First-principles data

V₄W in I4/m; HSE06 hybrid DFT; D(E) averaged from about 0.2 eV below to about 0.2 eV above E_F: 1.000 states/eV per atom; shear modulus (VRH average): 33.80 GPa; Young's modulus (Voigt–Reuss–Hill average): 96.62 GPa; C11: 297.2 GPa; C12: 219.2 GPa; C13: 165.9 GPa
Co₂MnPt in P4/mmm; DFT (PBEsol); volume per atom: 11.6 Å³/atom
N₇Nb₂Ti₃V₂ in R3m, 10 GPa; r2SCAN meta-GGA; ΔV/V: -2.971 %
O₂Si in P1; evGW0@r2SCAN; calculated VBM–CBM gap: 9.63 eV [expt.: O2Si (amorphous): band gap = 8.8 eV (photoconductivity threshold taken as the gap)]
TiMo5Ir2 in P-4m2, +4.5% uniaxial strain along [100], other dimensions held; r2SCAN meta-GGA; calculated VBM–CBM gap: 0.00 eV
Ti4AlC2Se in P-6m2; PBEsol+DMFT; largest screened d-shell local moment in the paramagnetic phase: 0.054 μB; largest equal-time local magnetic moment of any d shell: 1.556 μB; effective mass enhancement: 1.114
PtTiGeSi in P4mm; DFT (PBEsol); minimum optical phonon frequency ω_min at the Γ point (imaginary modes negative): 115.7 cm-1
Cd₂Pb₃S₃Se₂ in R-3m; HSE06 hybrid DFT; calculated smallest valence-to-conduction band gap at the same k-point: 1.304 eV; optical transition energy (median): 3.791 eV
Mg6S2SeTe3 in P3m1; PBEsol+D3; harmonic mean of the directional hole effective masses: 0.503 m_e
Al₄CuIr₂ in R-3m; r2SCAN meta-GGA; volume per atom: 14.6 Å³/atom
Ca₂I₂O₂Zn in C2/m; DFT (PBEsol); k at 193 nm: 1.890
C2Cl4N3P in Cmcm, +0.5% biaxial strain in the (001) plane; HSE06+D3; largest P–ligand distance in the first coordination shell: 1.608 angstrom
Mo₂N₂RuV in Amm2; SCAN+rVV10 (remark: doubtful: it includes the strain energy of another functional's geometry); formation enthalpy: -0.28 eV atom⁻¹
Hg2Mg2SSe3 in P3m1; DFT-LDA (remark: doubtful: it includes the strain energy of another functional's geometry); formation enthalpy: -0.78 eV atom⁻¹
Au₂BaH₂S₂Sr in P4mm; TM (remark: doubtful: it includes the strain energy of another functional's geometry); formation enthalpy: -0.71 eV atom⁻¹
PbSeSnTe in P4mm; DFT (PBEsol); formation enthalpy: -0.39 eV atom⁻¹
Sn5C3Ge2 in P3m1; DFT (PBEsol); formation enthalpy: 0.70 eV atom⁻¹
BrLaNiO₆ in P312; r2SCAN+rVV10 (remark: not the ground state); maximum local spin moment: 1.655 μB
Cu₂MgSSe₃Si in Cm, -0.8% (001) biaxial strain; HSE06 hybrid DFT; m_e*: 0.20 m_e
Co₂Ga₃Mn in P4/mmm; DFT (PBEsol); C13: 152.9 GPa; C33: 191.1 GPa; C44: 120.5 GPa; maximum local spin moment: 2.325 μB; spin-orbit-induced magnetic anisotropy energy (positive for an easy axis): 0.075 meV/atom; MCA energy density (+ easy axis, − easy plane): 1.013 MJ/m³
AuLuO₂ in R-3m; DFT (PBEsol); volume per atom: 15.4 Å³/atom
AgAuBa₄N₂Rh₂ in P4/mmm, ordered, space group P4/mmm, 100% unlike pairs; r2SCAN meta-GGA; volume per atom: 25.1 Å³/atom
AsCe₂Cl₂I in P4mm, +2% strain applied along the [001] axis; DFT (PBEsol); maximum local spin moment: 0.927 μB; strain energy E_s: 2.561 meV/atom; σ_uniaxial (tensile > 0): 1.726 GPa; D(E) averaged from about 0.2 eV below to about 0.2 eV above E_F: 2.790 states/eV per atom; spin polarization near the Fermi level: 96.29 %
ordered PuAs₀.₇₅P₀.₂₅ in Pm-3m, +0.5% (001) biaxial strain; r2SCAN meta-GGA; mean in-plane stress (negative in compression): 1.019 GPa